Calculated properties

ωB97X-D3(BJ) run on gaseous TaCl4(hfac)⁻, doublet, anion of: tetrachloro(hexafluoroacetylacetonato)tantalum finished: q_Hirshfeld(Ta) = 0.63 e, algebraically smallest Hirshfeld charge of an individual chlorine atom = -0.26 e, Hirshfeld charge of the most positive chlorine atom = -0.24 e, net Hirshfeld charge on the coordinated hfac = -0.63 e, unpaired spin population on tantalum from Hirshfeld analysis = 0.11, minimum Hirshfeld atomic spin population ρs(Cl) = 0.01